r2SCAN gives an O atom (bonded to 1 In, 1 Ga and 1 Zn; to 2 In and 1 Ga without the defect; 1.79 Å from the defect) at an O vacancy (charge +2; the missing O was bonded to 1 In, 1 Ga and 1 Zn; nearest metals Zn at 1.9 Å, In at 2.2 Å, Ga at 2.5 Å, Ga at 3.2 Å and Ga at 3.3 Å) in low-density a-InGaZnO₄ (ρ = 4.75 g/cm³) (remark: such values missed their lab check; a learned potential made the glass) an electric quadrupole coupling constant C_Q of the O-17 nucleus of 5.76 MHz and an EFG tensor asymmetry of 0.26.